First-principles data

cesium magnesium trichloride (P6_3/mmc)
functional: r²SCAN
r2SCAN-calculated ε_inf: 2.68

(0001) lithium hexafluoroplumbate surface (P-31m)
functional: r2SCAN+rVV10
IP from the functional used for the slab: 10.24 eV
E_vac − E_CBM with the slab's XC functional: 6.28 eV

threefold F in HfO2, 3 nm on 1.6 nm of SiO2 with a dipole of +0.4 V
functional: VASP (HSE06 single points, Freysoldt)
binding energy: 0.000 eV
log₁₀(ΔVth/mV): -0.437
base-10 logarithm of the gate leakage current density in A·cm⁻²: -5.66
decimal logarithm of the random telegraph signal noise in µV: 2.22

SnO with Na impurities at 10^19.5 cm⁻³, grown at 700 °C under conditions corresponding to 1 on a scale from anion-poor (0) to anion-rich (1)
functional: VASP (PBEsol with hybrid band edges)
base-10 logarithm of the hole concentration per cm³: 19.35
acceptor energy level: 0.0606 eV
log10 of the compensating charge density in cm⁻³: 16.19
dopant chemical potential relative to saturation: 0.0467 eV

BaPd2As2 (I4/mmm), (114) surface
functional: r²SCAN
electron work function: 3.8 eV

(0001) PbCu2GeS4 surface (P3_121), against: CdTe
functional: band alignment (HSE06, as a correction to r2SCAN+rVV10)
E_CBM − E_CBM(CdTe) for the most stable facet in HSE06: 1.07 eV
Ev(CdTe) − Ev (HSE06, lowest-energy facet): -0.6 eV
minimum band offset relative to CdTe (HSE06): -0.60 eV

YAg (B2) under conditions of silver richness 1
functional: PBE surface energies in the Wulff construction
{100} area fraction: 5.85 %
proportion of the predominant facets: 45.2 %

NpOSe (P4/nmm), face: (0 0 1)
functional: PET-OMat, on slabs that it relaxed and DFT didn't
weighted surface energy of the Wulff shape (slabs relaxed by MLIP only): 0.38 J/m2
fraction of the equilibrium crystal shape covered by its dominant {hkl} family, from slabs relaxed only with a machine-learning potential: 67 %
flatness of the Wulff polyhedron from surface slabs optimised solely by an ML potential: 4.07
elongation of the equilibrium crystal habit, based on surface slabs optimised with a machine-learned potential alone: 1
Wulff particle sphericity Ψ (slabs relaxed by MLFF only): 0.67
Wulff-shape A_{001}/A_total (MLFF-only slab relaxation): 67 %

PbMgZn3Cl12 (P312)
functional: HSE06
theoretical energy band gap: 2.7 eV

Pb2Zn(BO3)2 (R-3)
functional: vdW-DF3-opt2
magnetic moment per atom: 0.0 μB per atom

(001) Na2Ti2As2H surface (I4/mmm)
functional: r2SCAN+rVV10
electron work function: 2.0 eV

YBiO2Br2 (P2_1/m)
functional: r²SCAN
volumetric mass density: 6.28 g/cc
formation energy ΔEcp relative to the most competing phases: -11 meV per atom
cohesive energy: 4.69 eV atom⁻¹

VNi2Pd4Pt3 (P4/mmm)
functional: r²SCAN
remark: the magnetic order is undecided
max. atomic moment: 1.57 μB
saturation magnetic polarisation Js: 0.12 T
magnitude of the spin polarization at the Fermi level: 44 %
energy gain of the FM state over the most stable alternative spin configuration: -15 meV per magnetic atom

KLa2AgS4 (R3m)
functional: r²SCAN
magnetic moment per atom: 0.0 μB per atom

BaLaPt2 (Pmmn)
functional: r²SCAN
mean atomic volume: 27 Å³/atom

CdInIO6 (P4_2nm)
functional: HSE06+D3
magnetic moment per atom: 0.0 μB per atom

(010) CrB-type ThCo surface, no spin
functional: PBE
surface energy: 1.0 J/m2

TlPb2BrCl6 (P2_1/m)
functional: r2SCAN+rVV10
magnetic moment per atom: 0.0 μB per atom

YCuSe2 (P3m1)
functional: r²SCAN
mean atomic volume: 23 Å³/atom

Si(001) + 1 As + 1 P + 3 H (structure 931434)
functional: our DFT code (PBEsol)
energy relative to the starting structure: -2.71 eV

CaYPd6 (P4/mmm)
functional: r²SCAN
mean atomic volume: 17 Å³/atom

Ba2PbHfO6 (Fm-3m)
functional: HSE06
theoretical direct gap Eg^dir: 3.88 eV

C incorporated in a 4-nanometer Ga17In19N36 film
functional: VASP (HSE06 on PBE+U geometries)
energy level above the valence-band maximum (VBM): 0.9073 eV
base-10 logarithm of the SRH lifetime τ_SRH: -8.97 s
internal quantum efficiency (IQE) at a current density of 1000 A/cm²: 10.6 %

hcp yttrium (P6_3/mmc)
functional: PBE
magnetic moment per atom: 0.0 μB per atom